DFT results

## MgPbSe2 in R3m, (11-20) surface, 12.0 Å film
DFT (PBEsol) results
surface energy: 0.45 J/m²